Simulation summary

Q: What does r2SCAN+rVV10 on r2SCAN geometries give for (100) cleavage through a layer of substitutional Sb on Cu sites in cubic Cu (space group No. 225) (Sb areal density 3.92 nm⁻², i.e. 1 per 4 in-plane primitive cells, uncharged cell, interlayer spacing 1.79 Å at the cut) (remark: the same calculation in r2SCAN missed its lab check)?
A: The change in relaxed ideal work of fracture per Sb atom (energy at the new surface minus that in the bulk, negative if embrittling) is -2.01 eV and the relative change in relaxed cleavage energy compared with the pristine crystal is -30.9 %.